We ran r²SCAN+rVV10 on a (103) slab of tetragonal HfSe (I41md) and found that its surface energy σ is 1.7 J/m².
When a (20-21) slab of hexagonal YHfRe4 (P63mc) is calculated with r2SCAN meta-GGA, the surface energy σ is 2.8 J/m².
We ran r2SCAN meta-GGA on a (012) slab of triclinic Mn4Rh6O19 (P-1) and found that its surface energy σ is 1.5 J/m².
We ran r2SCAN meta-GGA on a (0001) slab of trigonal Mg12Cu2Zn7 (P-3) and found that its surface energy σ is 0.6 J/m².
When a (201) slab of triclinic CeGe7O16 (P1) is calculated with r2SCAN meta-GGA (remark: perhaps lowered by a distortion), the surface energy σ is 0.9 J/m².
We ran r2SCAN meta-GGA on a (100) slab of monoclinic Ca23PdSn4O32 (P2/m) and found that its surface energy σ is 0.8 J/m².
We ran r2SCAN meta-GGA on a (10-1) slab of monoclinic CaO2 (C2/c) and found that its surface energy σ is 0.6 J/m².
When a (102) slab of tetragonal Mg2SnSiP4 (I-4) is calculated with r²SCAN+rVV10, the surface energy σ is 1.0 J/m².
We ran r²SCAN+rVV10 on a (210) slab of cubic KWO3 (Pn-3) (remark: perhaps lowered by a distortion) and found that its surface energy σ is 1.0 J/m².
We ran r2SCAN meta-GGA on a (101) slab of orthorhombic SrCo2O4 (Pnma) (no spin) and found that its surface energy σ is 1.8 J/m².
When a (011) slab of orthorhombic Sr2Ca(SO4)F4 (Pmma) is calculated with r2SCAN meta-GGA, the surface energy σ is 0.5 J/m².
We ran r²SCAN+rVV10 on a (0001) slab of rhombohedral PbSb2Te4 (R-3m) and found that its surface energy σ is 0.2 J/m².
We ran r2SCAN meta-GGA on a (110) slab of orthorhombic Tm3AlO6 (Cmc21) and found that its surface energy σ is 1.2 J/m².
We ran r2SCAN meta-GGA on a (201) slab of tetragonal VFe5CoPd (P4/mmm) and found that its surface energy σ is 2.4 J/m².
When a (113) slab of tetragonal ThPt5Si (P4/mmm) is calculated with r2SCAN meta-GGA, the surface energy σ is 1.4 J/m².
We ran r2SCAN meta-GGA on a (10-11) slab of hexagonal Mo2GaN (P63/mmc) (remark: perhaps lowered by a distortion) and found that its surface energy σ is 1.4 J/m².
When a (20-1) slab of monoclinic Gd4VO4Se4 (C2/m) is calculated with r2SCAN meta-GGA, the surface energy σ is 0.5 J/m².
We ran r2SCAN meta-GGA on a (010) slab of monoclinic Ga2BAs3 (Cc) and found that its surface energy σ is 0.8 J/m².
We ran r²SCAN+rVV10 on a (102) slab of tetragonal Al4BiSb3 (I-42m) and found that its surface energy σ is 0.7 J/m².
When the (101) surface of Li2O (P42/mnm) is calculated with r2SCAN meta-GGA, the surface energy σ is 0.9 J/m².
When a (11-20) slab of hexagonal C40 TiSi2 is calculated with r2SCAN meta-GGA, the surface energy σ is 1.9 J/m².
We ran r2SCAN meta-GGA on a (101) slab of tetragonal spinel CuRh2O4 and found that its surface energy σ is 1.5 J/m².
We ran r2SCAN meta-GGA on the (110) surface of CaAg3F6 (Cmmm) (remark: may be polar) and found that its surface energy σ is 0.4 J/m².
When a (114) slab of tetragonal LiIr4Al3 (I4/mmm) is calculated with r²SCAN+rVV10, the surface energy σ is 2.8 J/m².